Calculated properties

A neutral Mg vacancy in MgCd2ZnO4 (space group Amm2) (32-atom cell, from the pure elements) was studied in DFT (PBEsol), where its formation energy equals 8.39 eV.